Calculated properties

formula  symmetry  theory  result
La$_{3}$SeS$_{2}$  #71  r2SCAN+rVV10  shortest La–S bond length 2.93 angstrom; shortest La–Se bond length 2.97 angstrom
ZrCo$_{4}$Pt  #216  DFT-r2SCAN  Co–Co nearest-neighbor distance 2.39 angstrom; shortest Co–Pt bond length 2.82 angstrom; shortest Zr–Co bond length 2.82 angstrom
ZrTaSi$_{2}$As$_{2}$  #99  DFT-r2SCAN  Si–Si nearest-neighbor distance 2.51 angstrom; shortest Ta–Si bond length 2.69 angstrom; shortest Ta–As bond length 2.71 angstrom; shortest Zr–As bond length 2.74 angstrom
ScVN2  P63/mmc  DFT-r2SCAN  shortest V–N bond length 2.10 angstrom; shortest Sc–N bond length 2.17 angstrom
LiSbTeO$_{6}$  #163  DFT-r2SCAN  shortest Te–O bond length 1.94 angstrom; shortest Sb–O bond length 2.00 angstrom; shortest Li–O bond length 2.29 angstrom
Y3ZnIn2  P4/mmm  DFT-r2SCAN  shortest Y–Zn bond length 3.09 angstrom; shortest Y–In bond length 3.24 angstrom
Fe$_{2}$Pd$_{6}$Pt  #14  DFT-r2SCAN  shortest Fe–Pd bond length 2.46 angstrom; Pd–Pd nearest-neighbor distance 2.61 angstrom; shortest Pd–Pt bond length 2.66 angstrom
Sc$_{4}$CuC$_{2}$  #63  DFT-r2SCAN  shortest Sc–C bond length 2.27 angstrom; shortest Sc–Cu bond length 2.67 angstrom
Cs$_{3}$Cu$_{2}$CdBr$_{9}$  #164  r2SCAN+rVV10  shortest Cu–Br bond length 2.58 angstrom; shortest Cd–Br bond length 2.75 angstrom; shortest Cs–Br bond length 3.70 angstrom
Ba$_{2}$Pt$_{4}$InBi$_{3}$  #115  r2SCAN+rVV10  shortest Pt–Bi bond length 2.76 angstrom; shortest Pt–In bond length 2.76 angstrom; shortest Ba–Pt bond length 3.57 angstrom
RbK2Br3  P-3m1  r2SCAN+rVV10  shortest K–Br bond length 3.28 angstrom; shortest Rb–Br bond length 3.40 angstrom
Y$_{2}$TaRh$_{4}$Ge$_{3}$  #115  DFT-r2SCAN  shortest Rh–Ge bond length 2.45 angstrom; shortest Ta–Rh bond length 2.54 angstrom; shortest Y–Ge bond length 3.12 angstrom
CuAu7  Fm-3m  DFT-r2SCAN  Au–Au nearest-neighbor distance 2.88 angstrom; shortest Cu–Au bond length 2.88 angstrom
SrMo$_{2}$(PO$_{4}$)$_{3}$  #2  r2SCAN+U  shortest P–O bond length 1.51 angstrom; shortest Mo–O bond length 1.96 angstrom; shortest Sr–O bond length 2.56 angstrom
ScWCr$_{4}$  #216  DFT-r2SCAN  Cr–Cr nearest-neighbor distance 2.43 angstrom; shortest Sc–Cr bond length 2.85 angstrom; shortest W–Cr bond length 2.85 angstrom
VFe$_{3}$Rh$_{4}$  #51  DFT-r2SCAN  shortest Fe–Rh bond length 2.58 angstrom; shortest V–Rh bond length 2.61 angstrom